{"formula": "monoclinic Rb₂MgZn₂Si₂H₁₀", "sg": "C2/c", "xc": "DFT (r2SCAN)", "electronic part of the relative permittivity at the r²SCAN level": 3.69}
{"formula": "Se4N4", "sg": "C2/c", "case": "interstitial H", "xc": "the study of a defect in DD-RSH-CAM (with r2SCAN+rVV10's lattice and size correction)", "acceptor charge transition level (CTL) of the defect above E_V in DD-RSH-CAM [eV]": 3.28, "min(E_T − E_V, E_C − E_T) for the deepest defect level in DD-RSH-CAM [eV]": 1.56, "E_C − E_D of interstitial hydrogen (DD-RSH-CAM) [eV]": 1.56, "H⁺ interstitial formation energy for E_F at the top of the valence band (DD-RSH-CAM, chemical potential set by H₂ gas) [eV]": -1.76}
{"formula": "trigonal Sc₁₀Ge₆N", "sg": "P3̄1m", "xc": "DFT (r2SCAN)", "atomic volume [Å3/atom]": 18.8}
{"formula": "tetragonal cesium thorium iridium germanide (CsThIr₄Ge₄)", "sg": "P4/mmm", "xc": "DFT (r2SCAN)", "atomic volume [Å3/atom]": 21.7}